{"compound": "shorted capacitor of polar (Pca21) Hf0.5Zr0.5O2 (001) on Ti-ended TiN(111) and under Nb-ended NbN(111)", "system": "8 cation planes thick, ordered alloy, rock-salt TiN and rock-salt NbN strained to fit the film, abrupt single-domain model, polarization counted from cubic fluorite, at the top electrode", "method": "PBEsol on r2SCAN+rVV10 geometries", "remark": "the same calculation in r2SCAN+rVV10 missed its lab check; an electrode reconstructed; a band edge may be pinned at the Fermi level; electrons in the film probably pin an interface's barrier; includes any change in the interface's bonding", "switching-induced shift of the electron injection barrier (P away from minus toward the electrode) [eV]": 0.53}
{"compound": "Rh(MeCp)(chd) adsorbed on Rh(211) precovered with 1.7 (MeCp) per nm²", "system": "1.78 nm² cell, chd: 1,3-cyclohexadiene", "method": "rev-vdW-DF2", "remark": "this method missed its lab check on clean surfaces; an adsorbed state may be short-lived; an adsorbate's ring lies on the surface, and has nearly left its metal; the layer has a lower arrangement that the search missed", "E_ads − E_ads(clean surface), positive if weaker [eV]": 0.54}
{"compound": "Si(100)-(2×1), with one Br on each dimer atom", "system": "one impact of a neutral 25 eV Br atom, incident along the normal, on a line that passes 0.93 Å from Br 2.1 Å above the top and 0.70 Å from Si at the top, slab at 0 K", "method": "r2SCAN molecular dynamics", "remark": "not checked against measurements; a longer run might end differently; one trajectory, not a mean", "number of unhealed bond breaks in the slab": 0.00}
{"compound": "β-Si3N4(0001) (NH2: 6.0 nm⁻², NH: 6.0 nm⁻²)", "system": "band of the wag of NH2 bonded to Si (mixed with the bend of NH bonded to two Si; one mode per cell) at the reacting site after the step Ru(chd)(CO)3 → Ru(chd)(CO)2* + CO (chd = 1,3-cyclohexadiene), supercell cross-section 1.5 nm²", "method": "r2SCAN+rVV10", "remark": "the product may have lower forms; less sure, as it couples to atoms that were held", "weight of the assigned motion in the band [%]": 35}
{"compound": "Ga-Zn-O in the amorphous phase (Ga:Zn at. ratio 1:2)", "system": "Zn atom (with a share of the trapped electrons; neighbours O at 1.97, 2.00 and 2.03 Å; nearest metal Ga at 2.37 Å; 2.61 Å from the defect) at interstitial H (charge -1; as a hydroxyl; nearest metals Zn at 2.4 Å, Zn at 2.5 Å, Zn at 2.6 Å, Zn at 2.6 Å and Ga at 3.2 Å)", "method": "r2SCAN meta-GGA", "remark": "such values missed their lab check; a learned potential made the glass; metals trap two of the electrons, and in HSE06 such forms are almost never as stable as charge +1; includes a lasting rearrangement of the glass", "electric quadrupole interaction constant C_Q(⁶⁷Zn) [MHz]": 15.3, "quadrupolar asymmetry parameter ηQ": 0.74}
{"compound": "lanthanum-doped ZrO2, antipolar orthorhombic phase (Pbca), 6.25% of cation sites doped, 1.56% of oxygen sites vacant as compensation", "system": "coherent with the (001) plane of the polar phase at +1% biaxial strain, in its own most stable orientation, one SQS supercell (Zr30La2O63)", "method": "HSE06 on r2SCAN+rVV10 geometries", "remark": "not checked against measurements", "highest occupied level relative to that of the polar Pca2_1 film, aligned at the anions [eV]": -0.06, "conduction-band offset relative to the polar Pca21 film (anion-aligned) [eV]": 0.13}
{"compound": "vitreous CaMgSi2O6", "system": "reaction Si-O + HF → Si-F + H-O of one molecule with one Si-O bond, mean from a sample of 2 typical bonds", "method": "r2SCAN+rVV10", "remark": "barely checked against measurements; a learned potential made the glass; probably about 0.2 eV too low, to judge by coupled cluster on molecules; the search is unsure in glasses with a metal; many such bonds gave no path; the molecule may have easier ways to react", "barrier height ΔE‡ relative to the infinitely separated molecule and glass [eV]": 0.72}
{"compound": "Ga-Zn-O in the amorphous phase (Ga:Zn at. ratio 2:1)", "system": "Ga atom (with a share of the trapped electrons; neighbours O at 1.88, 1.89, 2.17 and 2.28 Å; nearest metal Zn at 2.30 Å; 2.79 Å from the defect) at an O vacancy holding one H (charge -1; as H on metal; the missing O was bonded to 3 Ga; nearest metals Ga at 1.5 Å, Ga at 2.0 Å, Zn at 2.7 Å, Ga at 2.8 Å and Zn at 3.4 Å)", "method": "LAK ΔSCF on r2SCAN geometries", "remark": "not checked against measurements; a learned potential made the glass; metals trap two of the electrons; without the cell's charged background, about 0.2 eV higher per unit of positive charge", "ΔEB(Ga 2p) with respect to the pristine-film Ga average [eV]": -0.98}
{"compound": "4H-SiC(0001), with one OH on each top Si atom", "system": "ordered monolayer of the silanetriol C11H26O4Si (O-H* + R-Si(OH)3 → O-Si(OH)2R* + H2O, R = 11-hydroxyundecyl), 4.88 molecules per nm², 2 per cell", "method": "r2SCAN+rVV10 on rev-vdW-DF2 geometries", "remark": "not checked against measurements; on the hexagonally stacked one of this polytype's two terraces; the silanes aren't cross-linked", "energy of reaction per attached molecule starting from the unfunctionalised substrate and the gas (negative if downhill) [eV]": -0.77}
{"compound": "amorphous InGaZnO4 with 6.9 OH per nm²", "system": "band of the Mo-O stretch of O bonded to Ga and Mo (mixed with the Ga-O stretch of O bonded to Ga and Mo; bend of OH bonded to two Zn; one mode per cell) at the reacting site before the step O-MoO2Cl* + H2O → O-MoO2(OH)* + HCl (earlier: MoO2Cl2 binds at O-H and loses Cl as HCl), 1.2 nm² cell", "method": "rev-vdW-DF2", "remark": "one small patch, and a learned potential made the glass", "mean internuclear distance r of the bonds taking part in the stretch [Å]": 1.838}
{"compound": "the gas-phase protolysis Ta(OH)2F3 + H2O → Ta(OH)3F2 + HF", "method": "ωB97X-D3(BJ)", "entropy of reaction at 298 K and 1 bar [J/(mol K)]": -9.4, "ΔZPE_rxn [kJ mol⁻¹]": -0.8}
{"compound": "product complex for the gas-phase ligand-exchange reaction Nb(C2H5)F4 + Zn(C2H5)2 → Nb(C2H5)2F3 + Zn(C2H5)F", "system": "2S+1 = 1", "method": "PW6B95-D3(BJ)//ωB97X-D3(BJ)", "remark": "not checked against measurements", "H − H(separated reactants) at 298 K [kJ mol⁻¹]": -47.8}
{"compound": "near-interface Si-O bond (regular, non-defective) in SiO2 on polar-face GaN", "system": "1.4 Å into the amorphous SiO2 from interface 2, the N face, (000-1), of GaN against SiO2, total charge 0, reaction: Si-O + H2 → Si-H + H-O", "method": "RPBE", "remark": "one path at one site in one model; the bonds that change differ from those named; may include a change elsewhere in the stack; not checked against measurements", "initial-state energy relative to the isolated neutral site and gas-phase H2 [eV]": 0.20, "transition-state energy relative to the isolated neutral site and gas-phase H2 [eV]": 3.11, "final-state energy relative to the isolated neutral site and gas-phase H2 [eV]": 1.80}
{"compound": "single Al adatom at an Ti-substituted A-type step of Al(111), with every second edge atom replaced by Ti", "method": "RPBE", "remark": "the same calculation in r2SCAN+rVV10 missed its lab check on metal adatoms; the slab's magnetism may be an artefact; the added element's arrangement is assumed", "adsorption energy at the step foot, relative to the free atom (negative = bound) [eV]": -3.247}
{"compound": "aqueous-phase hydrolysis of the Si-O linkage by H3O⁺ in the SiF3-OSi(OH)3 cluster representing SiO2", "system": "1 further explicit water, etchant at 1 mol/L, associative path", "method": "ωB97M-V/SMD//B3LYP-D4", "remark": "this method missed its lab check; with so few waters the separated reactants lie too high, so the etchant seems too reactive", "Gibbs free energy of the product complex relative to the separated reactants at 25 °C [kJ mol⁻¹]": 54.9}
{"compound": "bare zinc-blende ZnS(110)", "system": "C atom (bonded to O and 2 C; one of 2 alike) of intact adsorbed acetylacetone (enol), adsorbate coverage of 0.82 per nm²", "method": "r2SCAN ΔSCF on r2SCAN+rVV10 geometries", "remark": "not checked against measurements", "initial-state part of the C 1s shift (relative to C bonded to O and 2 C in gaseous Hacac, C-O 1.25 Å, C-C 1.43 to 1.50 Å) [eV]": 1.78}